When Sb2Sc2Se3Te3 (space group Pm) is calculated with PBE+D3(BJ), the avg. 1NN shell distance (Sc site) is 2.833 Å.
We ran DFT-PBEsol on monoclinic ScGaO3 (space group #8) (remark: doubtful: the result may have an error that comes from the set-up or the analysis) and found that its avg. 1NN shell distance (Sc site) is 2.075 Å.
We ran DFT-r2SCAN on Sc2GaAlO6 (space group Cm) (on the lattice of In2GaAlO6) (remark: doubtful: a label or description may not fit the structure that was computed) and found that its avg. 1NN shell distance (Sc site) is 2.101 Å.
We ran DFT-PBEsol on Sc4Se3Te3 (space group Pm) and found that its avg. 1NN shell distance (Sc site) is 2.861 Å.